According to PET-OMat-S (machine-learned potential), monoclinic PdNiSi₂ (No. 4) has an enthalpy of formation of -0.34 eV/atom.

At the DFT (PBEsol) level, the neutral Sr vacancy in tetragonal Sr₂ZrRuO₆ (No. 87) (30-atom cell, μ_i = μ_i(pure element)) (remark: doubtful: the cell isn't fully relaxed) shows an E_f of 5.88 eV.

According to DFT (PBE), a Mo dopant on a Nb site in monoclinic bismuth orthoniobate (No. 13) (1/4 substitution) has a total spin moment per cell of 1 μ_B.

At the DFT-LDA level, substitutional N (site 1 of 2) in graphite (carbon) (No. 194) (dopant: N, 3.57%) (remark: doubtful) shows a total spin moment per cell of 0.124 μ_B and a maximum spin magnetic moment on a single atom of 0.012 μ_B.

According to MACE-MPA-0 (machine-learned potential), sulvanite-type copper tantalum selenide has an average volume per atom of 23.7 Å³ per atom.

According to DFT (PBE), a (11-20)-oriented trigonal BaAg₂S₂ surface (No. 164) (4.3 Å thin film) has an electron affinity (EA) of 2.54 eV.

According to DFT (PBE), monoclinic Al₆AsPN₄ (No. 8) has an average volume per atom of 13.5 Å³ per atom.

According to TPSS, a (100)-oriented rutile germanium(IV) oxide surface (11.0 Å thin film) has an ionisation energy of 8.46 eV.

According to r2SCAN meta-GGA, a (001)-oriented MnP-type nickel monosilicide surface (8.5 Å thin film) has an E_surf of 2.11 J/m^2.

According to DFT (PBEsol), orthorhombic Fe₂Co₃Ni₃ (No. 47) has an enthalpy of formation of -0.04 eV/atom.

At the SevenNet-l3i5 (machine-learned potential) level, a neutral interstitial Li atom in trigonal elemental selenium (No. 152) (27-atom cell, μ_i = μ_i(pure element)) (remark: doubtful: it includes the strain energy of another functional's geometry) shows an E_f of -0.93 eV.

According to r2SCAN meta-GGA, a (10-10)-oriented wurtzite mercury(II) telluride surface (15.9 Å thin film) has a calculated lowest direct band-gap energy E_dir of 0.407 eV. Experiment gives bulk HgTe (F-43m) a band gap of 0.0 eV (300 K).